Calculated properties

Formula, Case, Method, Remark, Result
"TiN (100), bare", "reaction C12H28NSi* → CH3* + C11H25NSi* at a full inhibitor layer of (dimethylamino)dimethyl(octyl)silane (bound by SiMe2(nOct)(NMe2) → SiC12H28N* + ½ H2; 1.1 per nm²), surface cell area 1.78 nm²", optB88-vdW//r²SCAN+rVV10, r2SCAN+rVV10 missed its lab check on layers' densities and losses; the products may lie far above their lowest places, energy of reaction to the adsorbed products 1.86 eV
"chlorinated monoclinic HfO2(-111), with 2.3 terminal Cl and 6.9 bridging Cl per nm²", "reaction Cl* + MoF6 → F* + MoF5Cl, 1.31 nm² cell", ωB97M-V//r²SCAN+rVV10, not checked against measurements; includes the strain of a crowded layer, ΔE_rxn (separated reactants → adsorbed products) -0.21 eV; overall energy change of reaction from isolated reactants to isolated products 0.19 eV; by-product desorption energy 0.40 eV
"W (110), bare", "reaction MoO2(acac)2 → MoO(acac)2* + O* (MoO2(acac)2 = bis(acetylacetonato)dioxomolybdenum) at a full inhibitor layer of butanethiol (bound by BuSH → C4H9S* + ½ H2; 6.1 per nm²), less one molecule per cell,, surface cell area 1.48 nm²", optB88-vdW//r²SCAN+rVV10, "not checked against measurements; the inhibitors move aside, over an unknown barrier; the reference layer relaxed to a lower form", ΔE_rxn (separated reactants → adsorbed products) 1.46 eV
wurtzite-type CoO(0001) surface with a bridging OH coverage of 5.7 nm⁻² (model of the native oxide of Co), "reaction Ru(cymene)(chd) → C16H21Ru* + H* (by C-H scission, and then H2O leaves to the gas, taking the surface's OH with it; Ru(cymene)(chd) = (1,3-cyclohexadiene)(p-cymene)ruthenium), surface cell area 1.40 nm²", rev-vdW-DF2//r²SCAN+rVV10, not checked against measurements; this method nearly closes the oxide's gap, ΔE_rxn (separated reactants → adsorbed products) -0.38 eV; overall energy change of reaction from isolated reactants to isolated products 0.52 eV; by-product desorption energy 0.90 eV
"Si-H/NH-terminated β-Si3N4(0001) (6.0 and 6.0 nm⁻², respectively)", "reaction Si-H* + HfCp(NMe2)3 → Si-NMe2* + HfH(C5H5)(NMe2)2 (HfCp(NMe2)3 = (cyclopentadienyl)tris(dimethylamido)hafnium), surface cell area 1.50 nm²", r²SCAN+rVV10, not checked against measurements, ΔE_rxn (separated reactants → adsorbed products) -0.64 eV; overall energy change of reaction from isolated reactants to isolated products 0.19 eV; by-product desorption energy 0.83 eV
"Cu (111), bare", "reaction [C4H9S]* + AlHMe2 → Me* + [C4H9S]AlHMe (AlHMe2 = hydridodimethylaluminium) at a full inhibitor layer of butanethiol (bound by BuSH → C4H9S* + ½ H2; 6.1 per nm²), surface cell area 1.48 nm²", optB88-vdW//r²SCAN+rVV10, not checked against measurements, overall energy change of reaction from isolated reactants to isolated products 1.08 eV
"hydroxylated rutile SnO2(110) surface, terminal OH density 4.7 nm⁻² and bridging OH density 4.7 nm⁻²", "reaction O-H* + Hf(NMe2)4 → O-Hf(NMe2)3* + HNMe2 (Hf(NMe2)4 = tetrakis(dimethylamido)hafnium), surface cell area 1.29 nm²", HSE06-D3(BJ)//r²SCAN+rVV10, not checked against measurements; includes a surface proton's move; sensitive to the slab's thickness, ΔE_rxn (separated reactants → adsorbed products) -2.24 eV; overall energy change of reaction from isolated reactants to isolated products -1.91 eV; by-product desorption energy 0.33 eV
hydroxylated (0001) surface of wurtzite ZnO with 5.6 bridging OH groups per nm², "reaction Ru(EtCp)2 → Ru(EtCp)* + EtCp* (Ru(EtCp)2 = bis(ethylcyclopentadienyl)ruthenium), surface cell area 1.08 nm²", r²SCAN+rVV10, not checked against measurements; the polar slab has an unscreened field, ΔE_rxn (separated reactants → adsorbed products) -0.74 eV
amorphous MoO3 with 4.1 OH per nm² (a model of molybdenum's native oxide), "reaction O-H* + Ru(tmm)(CO)3 → O-Ru(CO)3(tmm·H)* (Ru(tmm)(CO)3 = tricarbonyl(trimethylenemethane)ruthenium) at a full inhibitor layer of pyridine (bound by pyridine → C5H4N* + H*; 2.0 per nm²), 1.46 nm² cell", optB88-vdW//r²SCAN+rVV10, not checked against measurements; a structure isn't fully relaxed; its electronic state is in doubt; one patch of a glass that a learned potential made, ΔE_rxn (separated reactants → adsorbed products) -1.09 eV
"amorphous WO3, OH coverage 4.1 nm⁻² (native WOx model)", "reaction O-H* + MoCl5 → O-MoCl4* + HCl at a full inhibitor layer of trimethoxy(propyl)silane (bound by Si(nPr)(OMe)3 + H* → SiC5H13O2* + CH4O; 2.0 per nm²), surface cell area 1.46 nm²", optB88-vdW//r²SCAN+rVV10, "not checked against measurements; a surface atom is drawn up, over an unknown barrier; one patch of a glass that a learned potential made", ΔE_rxn (separated reactants → adsorbed products) -0.61 eV; overall energy change of reaction from isolated reactants to isolated products 0.14 eV
Mo(110) + (2×1)-O(3-fold hollow) at θ = 1/2, "reaction MoO2Cl2 → MoOCl2* + O*, surface cell area 1.12 nm²", r²SCAN+rVV10, not checked against measurements, ΔE_rxn (separated reactants → adsorbed products) -2.68 eV
hydroxylated h-La2O3(0001) with 10.0 OH nm⁻², "reaction [C4H9S]* + MoO2Cl2 → Cl* + [C4H9S]MoO2Cl at a full inhibitor layer of butanethiol (bound by BuSH + OH* → C4H9S* + H2O; 5.8 per nm²), surface cell area 1.20 nm²", HSE06-D3(BJ)//r²SCAN+rVV10, "not checked against measurements; in the adsorbed product the ligand only bridges to the surface; other bonds change too; the slab has a lower form; the surface has many forms, and lower ones may exist", ΔE_rxn (separated reactants → adsorbed products) 0.35 eV
(3 OH + 1 H2O) per 4 top Ga atoms on GaN(0001), "reaction O-H* + Hf(NMe2)4 → O-Hf(NMe2)3* + HNMe2 (with further changes of bonds; Hf(NMe2)4 = tetrakis(dimethylamido)hafnium), surface cell area 1.05 nm²", HSE06-D3(BJ)//r²SCAN+rVV10, not checked against measurements; other bonds change too; the polar slab has an unscreened field; the slab has a lower form, overall energy change of reaction from isolated reactants to isolated products -4.02 eV
Si0.5Ge0.5(100)-(2×1) with the dangling bond of each dimer atom saturated by one H, "reaction Si-H* + SiH3Cl → Si-SiH3* + HCl, surface cell area 1.22 nm²", HSE06-D3(BJ)//r²SCAN+rVV10, not checked against measurements; one random arrangement of the alloy, ΔE_rxn (separated reactants → adsorbed products) 0.29 eV; overall energy change of reaction from isolated reactants to isolated products 0.43 eV; by-product desorption energy 0.15 eV
a-SiO2 with a surface OH coverage of 4.1 per nm², "reaction [C6H5O3P]H* + Ru(EtCp)2 → [C6H5O3P]Ru(EtCp)* + EtCpH (Ru(EtCp)2 = bis(ethylcyclopentadienyl)ruthenium) at a full inhibitor layer of phenylphosphonic acid (bound by PhPO3H2 + OH* → PC6H6O3* + H2O; 3.4 per nm²), less one molecule per cell,, surface cell area 1.45 nm²", rev-vdW-DF2//r²SCAN+rVV10, not checked against measurements; one patch of a glass that a learned potential made; the slab has a lower form, ΔE_rxn (separated reactants → adsorbed products) 0.48 eV
"Ru (0001), bare", "reaction Ru(tmm)(CO)3 → Ru(tmm)(CO)2* + CO* (Ru(tmm)(CO)3 = tricarbonyl(trimethylenemethane)ruthenium) at a full inhibitor layer of p-toluidine (bound by toluidine → C7H8N* + ½ H2; 1.9 per nm²), surface cell area 1.57 nm²", rev-vdW-DF2//r²SCAN+rVV10, "not checked against measurements; the inhibitors move aside, over an unknown barrier", ΔE_rxn (separated reactants → adsorbed products) -1.17 eV
bare Rh(111), "reaction [C6H6N]* + Ru(tmm)(CO)3 → [C6H6N]Ru(tmm)(CO)2* + CO (Ru(tmm)(CO)3 = tricarbonyl(trimethylenemethane)ruthenium) at a full inhibitor layer of aniline (bound by aniline → C6H6N* + ½ H2; 3.0 per nm²), 0.99 nm² cell", r²SCAN+rVV10, not checked against measurements; r2SCAN+rVV10's magnetism here may be an artefact, ΔE_rxn (separated reactants → adsorbed products) 0.37 eV; overall energy change of reaction from isolated reactants to isolated products 0.74 eV
"Si(100)-(2×1), with one Cl on each dimer atom", "reaction MoCl5 → MoCl4* + Cl* (opening one of the surface's Si-Si bonds), 1.18 nm² cell", HSE06-D3(BJ)//r²SCAN+rVV10, not checked against measurements; the path runs on past a lower product, ΔE_rxn (separated reactants → adsorbed products) 0.46 eV
"Pt (111), bare", "reaction MoO2(acac)2 → MoO2(acac)* + acac* (MoO2(acac)2 = bis(acetylacetonato)dioxomolybdenum), surface cell area 1.67 nm²", optB88-vdW//r²SCAN+rVV10, not checked against measurements; a structure isn't fully relaxed; its electronic state is in doubt, ΔE_rxn (separated reactants → adsorbed products) -1.55 eV
a-Al2O3 with a surface OH coverage of 7.2 per nm², "reaction O-H* + MoCl5 → O-MoCl4* + HCl at a full inhibitor layer of 1,2-ethanedithiol (bound by ethanedithiol + OH* → C2H5S2* + H2O; 2.7 per nm²), surface cell area 1.11 nm²", r²SCAN+rVV10, not checked against measurements; one patch of a glass that a learned potential made; the slab has a lower form, ΔE_rxn (separated reactants → adsorbed products) 0.27 eV
"Cu2O(100) with 5.6 bridging OH per nm² (a model of copper's native oxide), carrying the product of Ru(cymene)(chd) → C16H21Ru* + H* (by C-H scission, and then H2O leaves to the gas, taking the surface's OH with it)", "reaction Ru(cymene)(C6H7)* + H2 → RuH(C6H7)(cymene·H)*, surface cell area 1.43 nm²", rev-vdW-DF2//r²SCAN+rVV10, not checked against measurements; the precursor's own reaction is doubtful, ΔE_rxn (separated reactants → adsorbed products) 1.03 eV
bare Co(0001), "reaction CCTBA → C12H9Co2O6* + H* (by C-H scission; CCTBA = dicobalt hexacarbonyl tert-butylacetylene), 1.47 nm² cell", r²SCAN+rVV10, not checked against measurements, ΔE_rxn (separated reactants → adsorbed products) -5.08 eV
bare WC(0001) with W termination, "reaction MoO2Cl2 → MoOCl* + O* + Cl* (in which further bonds part too), surface cell area 0.88 nm²", optB88-vdW//r²SCAN+rVV10, not checked against measurements; other bonds change too, "energy change from isolated reactants to adsorbed products, surface annealed -5.62 eV"
(0001)-oriented 4H-SiC whose topmost Si atoms each carry one chemisorbed H, "reaction Si-H* + Hf(MeCp)2Me(OMe) → Si-Me* + HfH(MeCp)2(OMe) (Hf(MeCp)2Me(OMe) = methoxo(methyl)bis(methylcyclopentadienyl)hafnium), surface cell area 0.98 nm²", HSE06-D3(BJ)//r²SCAN+rVV10, not checked against measurements; on the hexagonally stacked one of this polytype's two terraces, ΔE_rxn (separated reactants → adsorbed products) -1.26 eV; overall energy change of reaction from isolated reactants to isolated products -0.36 eV; by-product desorption energy 0.90 eV
H/Ge(100)-(2×1) at one H per dimer atom, "reaction Mo(CO)6 → Mo(CO)5* + CO, surface cell area 1.28 nm²", rev-vdW-DF2//r²SCAN+rVV10, not checked against measurements, ΔE_rxn (separated reactants → adsorbed products) 0.53 eV; overall energy change of reaction from isolated reactants to isolated products 0.58 eV; by-product desorption energy 0.05 eV
hydroxylated monoclinic ZrO2(-111) with 4.5 bridging OH nm⁻², "reaction O-H* + Ru(C6H6)(chd) → O-Ru(chd)(C6H6·H)* (Ru(C6H6)(chd) = (benzene)(1,3-cyclohexadiene)ruthenium), surface cell area 1.33 nm²", HSE06-D3(BJ)//r²SCAN+rVV10, not checked against measurements, "energy change from isolated reactants to adsorbed products, surface annealed 0.18 eV"